Simulation summary

compound & system & theory & remark & result \\
\hline
silyl-transfer reaction W(CH3)6 + SiH4 → W(SiH3)(CH3)5 + CH4 in the gas phase & - & PW6B95-D3(BJ)//ωB97X-D3(BJ) & not checked against measurements & ΔH‡ (298 K, singlet path, vs. separated reactants) 46.1 kJ/mol \\
gas-phase reaction Mo(MeCp)(CO)2(NO) + Si(NH2)4 → Mo(NHSi(NH2)3)(CO)2(NO) + MeCpH & second reactant: a molecular model of an amino group; surface modeled: silicon nitride; MeCpH: 1-methylcyclopentadiene & PW6B95-D3(BJ)//ωB97X-D3(BJ) (ωB97X-V for some structures) & not checked against measurements; the saddle lies below the separated products; another of the model's groups binds in the highest saddle, which may lie too low & ΔH‡ (298 K, singlet path, vs. separated reactants) 101.5 kJ/mol \\
silyl-transfer reaction SiH2I2 + SiHCl3 → SiHI2SiCl3 + H2 in the gas phase & - & PBE0-D3(BJ)//ωB97X-D3(BJ) & not checked against measurements & ΔH‡ (298 K, singlet path, vs. separated reactants) 240.5 kJ/mol \\
addition channel of the gas-phase MoOCl3 + SiH2Cl2 reaction leading to Mo(SiH2ClO)Cl4 & - & CCSD(T)//ωB97X-D3(BJ) & not checked against measurements; its basis overbinds saddles with such heavy atoms, so the barrier is probably too low & activation enthalpy at 298 K relative to the separated reactants on the doublet surface 63.8 kJ/mol \\
protolysis of Rh(Me-amd)(CO)2 by CH3SH in the gas phase, giving Rh(CH3S)(CO)2 and HMe-amd & HMe-amd: N,N'-dimethylacetamidine, Me-amd: N,N'-dimethylacetamidinate & ωB97M-V//ωB97X-D3(BJ) & this method missed its lab check on activation energies; the saddle lies below the separated products & ΔH‡ (298 K, singlet path, vs. separated reactants) 17.5 kJ/mol \\
ligand redistribution RhCl3(g) + GeH4(g) → RhHCl2(g) + GeH3Cl(g) & - & CCSD(T)//ωB97X-D3(BJ) & not checked against measurements; a ground state's spin is unsure; its basis overbinds saddles with such heavy atoms, so the barrier is probably too low & transition-state enthalpy relative to the separated reactants at 298 K for the triplet pathway -48.9 kJ/mol \\
gas-phase abstraction pathway from SnCl2 + SiCl3 to SnCl + SiCl4 & - & PW6B95-D3(BJ)//ωB97X-D3(BJ) & the same calculation in ωB97M-V missed its lab check on activation energies & activation enthalpy at 298 K relative to the separated reactants on the doublet surface -34.3 kJ/mol \\
In(CH3O)2(CH3) + CH3OH → In(CH3O)3 + CH4 (gas-phase protonolysis) & - & ωB97M-V//ωB97X-D3(BJ) & this method missed its lab check on activation energies & ΔH‡ (298 K, singlet path, vs. separated reactants) 73.6 kJ/mol \\
gas-phase protolysis Sc(acac)3 + HCl → Sc(acac)2Cl + Hacac & Hacac: acetylacetone (enol), acac: acetylacetonate & PW6B95-D3(BJ)//ωB97X-D3(BJ) & the same calculation in ωB97M-V missed its lab check on activation energies; the saddle lies below the separated products & ΔH‡ (298 K, singlet path, vs. separated reactants) 1.0 kJ/mol \\
addition channel of the gas-phase RuOF4 + HBr reaction leading to Ru(OH)BrF4 & - & PBE0-D3(BJ)//ωB97X-D3(BJ) & not checked against measurements; spin-contaminated; part of the path wasn't followed, so the barrier may be higher; a far lower saddle may exist & transition-state enthalpy relative to the separated reactants at 298 K for the triplet pathway 90.3 kJ/mol \\
ligand redistribution TaH(CH3)2Cl2(g) + SiH4(g) → TaH2(CH3)Cl2(g) + SiH3CH3(g) & - & PBE0-D3(BJ)//ωB97X-D3(BJ) & not checked against measurements & ΔH‡ (298 K, singlet path, vs. separated reactants) 75.9 kJ/mol \\
IrCl3 + HCOOH → Ir(HCOO)Cl2 + HCl (gas-phase protonolysis) & - & CCSD(T)//ωB97X-D3(BJ) & the same calculation in ωB97M-V missed its lab check on activation energies; strong spin-orbit coupling is left out; its basis overbinds saddles with such heavy atoms, so the barrier is probably too low & transition-state enthalpy relative to the separated reactants at 298 K for the triplet pathway -1.6 kJ/mol \\